HSE06+D3(BJ) gives ScHBr2 in P63/mmc a formation enthalpy of -1.70 eV atom⁻¹.
PET-OMAD-S (machine-learned potential) gives La2YGe in P4/mmm a formation enthalpy of -0.48 eV atom⁻¹.
SevenNet-0 (machine-learned potential) gives Ca5Te3SSe in Cm a formation enthalpy of -1.80 eV atom⁻¹.
r²SCAN gives NbRuB in P-62m a formation enthalpy of -0.59 eV atom⁻¹.